{"formula": "CaMg2Pt", "sg": "Cmcm, No. 63", "xc": "r2SCAN+rVV10", "calculated density [g/cm^3]": 5.26, "signed distance to the hull of all other phases (positive above) [meV/atom]": 5, "cohesion energy [eV/atom]": 3.64, "total DOS at the Fermi energy [per eV per atom]": 0.55}
{"formula": "OsGa3", "sg": "P42/mnm, No. 136", "case": "no spin", "xc": "r²SCAN", "calculated density [g/cm^3]": 9.30, "cohesion energy [eV/atom]": 4.45}
{"formula": "Hf8Nb24BC32", "sg": "R3m, No. 160", "case": "no spin", "xc": "r²SCAN", "calculated density [g/cm^3]": 9.04, "cohesion energy [eV/atom]": 7.69, "total DOS at the Fermi energy [per eV per atom]": 0.377}
{"formula": "CaMg4Zn2", "sg": "Cmmm, No. 65", "xc": "r2SCAN+rVV10", "calculated density [g/cm^3]": 2.87, "signed distance to the hull of all other phases (positive above) [meV/atom]": 21, "cohesion energy [eV/atom]": 1.95, "total DOS at the Fermi energy [per eV per atom]": 0.44}